DFT results

- CaF6Pb2 in Immm, #71: DFT (r2SCAN) static εr 19.1
- BiCsO7Ta2 in Pmc2_1, #26: hybrid DFT (HSE06) static εr 19.4